Simulation summary

Within DD-RSH-CAM, an interstitial Ta atom in 2H-molybdenum(IV) sulfide (space group P6_3/mmc) (remark: a lower state may be missing; spin-orbit coupling matters here, and is left out; a less sure level; less sure for a partly filled d or f shell; a charge may not be stable; this method missed its lab check) is found to have a (2+/+) double donor level below the conduction band of 0.36 eV and a (+/0) donor level below the conduction band of 0.27 eV.
Within HSE06 hybrid DFT, an interstitially incorporated O2 molecule in amorphous indium-zinc oxide (In:Zn molar ratio of 1:1) (void-adjacent site, where it sits as a triplet O2 molecule at charge 0, O–In bond 2.58 Å, O–Zn bond 2.19 Å) (remark: a learned potential made the glass; not checked against measurements, and a related check on crystals missed; one site in one model; includes a lasting rearrangement of the glass) is found to have a (-/2-) double acceptor level below the conduction band of 0.03 eV.
Within HISS, O_i defect in amorphous In-Ga-Zn oxide, cation ratio In:Ga:Zn = 4:1:1 (at a site where it rests at charge 0 as a peroxide ion, with O bonded to Ga at 2.00 Å, In at 2.26 Å, Zn at 2.30 Å, and O bonded to Zn at 1.99 Å, Ga at 2.03 Å, In at 2.28 Å) (remark: a learned potential made the glass; not checked against measurements, and a related check on crystals missed; one site in one model; includes a lasting rearrangement of the glass) is found to have a (0/2-) transition level below the conduction band of 1.57 eV and a (0/2-) transition level above the valence band of 1.69 eV.
O_i in a-In-Zn-O (In:Zn = 2:1) (at a site where it rests at charge 0 as a peroxide ion, with O bonded to In at 2.16 Å, In at 2.36 Å, In at 2.43 Å, In at 2.57 Å, and O bonded to In at 2.20 Å, In at 2.31 Å) was studied in HSE06 (relaxed in HSE06) (remark: a learned potential made the glass; not checked against measurements, and a related check on crystals missed; the RPA puts such levels lower in energy; one site in one model; includes a lasting rearrangement of the glass), where its (0/2-) transition level below the conduction band equals 0.62 eV.
O_i in a-In-Ga-O (In:Ga = 1:5) (at a site where it rests at charge 0 as a peroxide ion, with O bonded to Ga at 1.86 Å, Ga at 2.35 Å, and O bonded to Ga at 2.04 Å, Ga at 2.19 Å, In at 2.32 Å) was studied in r2SCAN meta-GGA (remark: a learned potential made the glass; not checked against measurements, and a related check on crystals missed; the RPA puts such levels lower in energy; one site in one model; includes a lasting rearrangement of the glass), where its (0/2-) transition level below the conduction band equals 1.16 eV.
Within HSE06 hybrid DFT, N on O's site in amorphous Ga-Zn oxide (Ga:Zn = 5:1) (mean over 11 sites with 3 Ga around the replaced O) (remark: a learned potential made the glass; not checked against measurements, and a related check on crystals missed; a single hole may be bound too weakly) is found to have a (+/0) donor level below the conduction band of 1.57 eV, a (0/-) acceptor level below the conduction band of 1.53 eV, a (+/0) donor level above the valence band of 1.84 eV and a (0/-) acceptor level above the valence band of 1.88 eV.
oxygen vacancy in amorphous In–Ga–Zn–O (In:Ga:Zn = 2:1:2) (161-atom supercell, sample 1) was studied in DD-PBE0 (remark: a learned potential made the glass; not checked against measurements), where its CTL (+2/0) depth from the CBM, most stable site at each charge equals -0.28 eV.
Within r2SCAN meta-GGA, O_i in a-Ga-Zn-O (Ga:Zn = 1:2) (avg. over sites) (remark: a learned potential made the glass; not checked against measurements, and a related check on crystals missed; the RPA puts such levels lower in energy) is found to have a (0/2-) transition level below the conduction band of 1.11 eV.